First-principles data

Q: What does LDA give for a (110)-oriented tetragonal TaRu2Al surface (space group No. 123) (6.6 Å film) (remark: doubtful: it includes the strain energy of another functional's geometry)?
A: The surface energy per unit area is 2.84 J/m2.

Task: estimate the r²SCAN+rVV10 result for a (11-20)-oriented rhombohedral NaYAsBr surface (space group No. 160) (12.4 Å film) (remark: doubtful: it includes the strain energy of another functional's geometry).
Answer: surface energy per unit area 0.86 J/m2

Task: estimate the PET-OMAD-S (machine-learned potential) result for the (110) surface of fluorite-type CoSi2 (space group Fm-3m) (5.6 Å film).
Answer: surface energy per unit area 1.95 J/m2

Q: What does PW91 give for a (010)-oriented orthorhombic NiSi surface (space group No. 59) (6.5 Å film) (remark: doubtful: it includes the strain energy of another functional's geometry)?
A: The surface energy per unit area is 1.55 J/m2.

Q: What does PBE give for a (100)-oriented orthorhombic CrCTe surface (space group No. 31) (8.5 Å film)?
A: The surface energy per unit area is 0.37 J/m2.

Q: What does SevenNet-l3i5 (machine-learned potential) give for a (11-20)-oriented hexagonal SrAlGe surface (space group No. 187) (6.4 Å film)?
A: The surface energy per unit area is 0.65 J/m2.

Task: estimate the LDA result for a (100)-oriented MoSi2-type FeAl2 surface (7.4 Å film) (remark: doubtful).
Answer: surface energy per unit area 2.94 J/m2

Q: What does MACE-MPA-0 (machine-learned potential) give for a (100)-oriented monoclinic PdNi5 surface (space group No. 12) (3.8 Å film)?
A: The surface energy per unit area is 2.19 J/m2.